{"compound": "Ca₂PtRhO₆", "space_group": "P2₁/c", "method": "r2SCAN", "computed smallest direct gap [eV]": 0.31}
{"compound": "CuGe₆₄", "space_group": "R3̄m", "method": "r2SCAN", "bulk modulus K [GPa]": 68}
{"compound": "Heusler Ni₂HfAl (331) surface", "space_group": "Fm3̄m", "system": "no spin", "method": "PBEsol", "specific surface energy [J m-2]": 2.20}
{"compound": "Ni₂CrSe₄", "space_group": "Imma", "method": "r2SCAN", "computed E_gap [eV]": 0.00}